TiCu4 in I4/m
functional: BLYP
DOS near EF (about ±0.2 eV): 0.513 states/eV per atom

Cd4MgSe5 in I-4
functional: mBJ
directional harmonic mean hole mass ⟨1/mh*⟩⁻¹: 0.472 m₀

In6AsP5 in P31m
functional: r²SCANh
computed VBM–CBM gap: 1.5 eV

La2Sn2O7 in Fd-3m, +0.75% shear deformation between [001] and [110]
functional: PBE0
computed VBM–CBM gap: 5.2 eV
experiment: unstrained La2Sn2O7 (pyrochlore, Fd-3m): band gap = 4.3 eV

Fe6AlSi in P4/mmm
functional: HSE
remark: doubtful: it relaxed to a cell whose proportions differ from the given one's by over 8%; without LO-TO splitting
highest phonon wavenumber at q = 0 (without LO–TO splitting): 353 1/cm

Ag4TeF2 in I4/mmm
functional: HSE06+D3
volume: 24 Å³ per atom

Sc2Ti2BiSb in I4mm
functional: r²SCAN+SOC
DOS near EF (about ±0.2 eV): 1.096 states/eV per atom

V4Mo3Co2 in P-3m1, at 8 gigapascals
functional: r²SCAN
volume: 13 Å³ per atom

FePb2SeTe2 in C2/m
functional: PBEsol+DMFT
computed VBM–CBM gap: 0.0 eV

Cs2MgZnAg2S4 in C222
functional: r²SCAN
heat of formation: -1.1 eV per atom

Hf3Ga2 in P4/mbm
functional: MS1
volume: 19 Å³ per atom

Co2PtNi in Pmmm
functional: DFT-LDA
volume: 11 Å³ per atom

Co4NiAg3 in R-3m
functional: GGA-PBEsol
magnetic moment: 0.9 μB/atom

Mg2GaAl3O8 in R3m, +2.4% biaxial strain in the (10-10) plane, other dimensions held
functional: HSE
average distance from each atom to its closest neighbor: 1.908 Å
distance from magnesium to the closest atom in its first coordination shell: 1.943 Å
longest center-to-vertex distance in the Mg coordination polyhedron: 2.080 Å

Ta3NbW2Ag2 in Pmm2, at 3 GPa
functional: HSE
volume: 17 Å³ per atom

Sc3Sb2Se in Immm
functional: HSE
volume: 24 Å³ per atom

C34H20F4O2 in P-1, at 4.5 gigapascals
functional: r²SCAN+D3(BJ)
remark: doubtful
directional harmonic mean hole mass ⟨1/mh*⟩⁻¹: 1.440 m₀

RbNa2AgO2 in I4/mmm
functional: GGA-PBEsol
electron effective mass: 0.67 m₀

BaBi2Ga2O7 in R32
functional: SCAN+rVV10
computed VBM–CBM gap: 3.6 eV

Ga3SbN2As2 in Pm, using the Ga3AlN2As2 cell parameters
functional: r²SCAN-L
DOS near EF (about ±0.2 eV): 0.244 states/eV per atom

NiAs-type IrSn
functional: MS-B86bl
DOS near EF (about ±0.4 eV): 0.436 states/eV per atom

MgScAlTe4 in I-4, -0.5% [110] uniaxial strain
functional: GLLB-SC
remark: doubtful
directional harmonic mean hole mass ⟨1/mh*⟩⁻¹: 1.027 m₀

Ni4Pt4Cu in I4/mmm, -3% (110) biaxial strain
functional: GGA-PBEsol
volume: 12 Å³ per atom

orthorhombic perovskite ScAlO3
functional: HSE
computed Eg (direct): 6.731 eV
median energy of optical transitions: 10.64 eV